* monoclinic La2Pd3Al9 (C2/c): r2SCAN theoretical band gap E_g 0.00 eV
* CaMgZn4 (F-43m): r2SCAN theoretical band gap E_g 0.00 eV